Computed values

Formula & Symmetry & Case & Theory & Remark & Result \\
\hline
tetragonal Ta2Nb5 intermetallic & No. 139 & +1% isotropic strain within the (001) plane & PET-MAD-S 1.6 (machine-learned potential) & - & E_strain 1.214 meV per atom; average of the two in-plane principal stresses (tension taken as positive) 1.069 GPa \\
tetragonal TiGeSe & No. 129 & +1% uniaxial strain parallel to [100] & r²SCAN & - & E_strain 0.939 meV per atom; uniaxial normal stress (compression negative) 1.861 GPa \\
β-PbO2 & - & (001) in-plane biaxial strain of +3%, no out-of-plane cell relaxation & CHGNet 0.3.0 (machine-learned potential) & - & E_strain 12.88 meV per atom; average of the two in-plane principal stresses (tension taken as positive) 4.226 GPa \\
monoclinic NbW2Mo4 intermetallic & No. 12 & uniaxially strained by +1.6% along [001], zero transverse strain & PET-MAD-S 1.6 (machine-learned potential) & - & E_strain 3.865 meV per atom; uniaxial normal stress (compression negative) 4.709 GPa \\
rhombohedral GeSbTe3 & No. 160 & (0001) in-plane biaxial strain of +4.5%, no out-of-plane cell relaxation & r²SCAN+rVV10 & doubtful & E_strain 34.43 meV per atom \\
Hf3ZrO8 & I-42m & +2% biaxial strain in the (001) plane & vdW-DF-cx & - & E_strain 15.73 meV per atom; average of the two in-plane principal stresses (tension taken as positive) 11.03 GPa \\
orthorhombic MoCo5 intermetallic & No. 65 & (100) in-plane biaxial strain of +3%, no out-of-plane cell relaxation & r²SCAN & doubtful & E_strain 20.72 meV per atom \\
tetragonal barium cobalt arsenide BaCo6As2 & No. 123 & +0.8% isotropic strain within the (001) plane & SevenNet-0 (machine-learned potential) & - & E_strain 0.668 meV per atom; average of the two in-plane principal stresses (tension taken as positive) 0.867 GPa \\
rhombohedral PbCdSTe & No. 160 & +1.5% isotropic strain within the (0001) plane & r²SCAN & - & E_strain 3.026 meV per atom; average of the two in-plane principal stresses (tension taken as positive) 1.254 GPa \\
InGa3Al4N2P6 & Cm & +1.2% shear strain between [100] and [010] & r²SCAN & - & E_strain 0.340 meV per atom; σ_shear 0.477 GPa \\
Zr8Zn4InGa3 & Immm & -1.5% biaxial strain in the (010) plane & PET-OMAD-S (machine-learned potential) & - & E_strain 2.402 meV per atom; average of the two in-plane principal stresses (tension taken as positive) -1.492 GPa \\
L12 NbRu3 & - & +2.4% uniaxial strain parallel to [110] & PET-OMat-S (machine-learned potential) & - & E_strain 7.681 meV per atom; uniaxial normal stress (compression negative) 6.736 GPa \\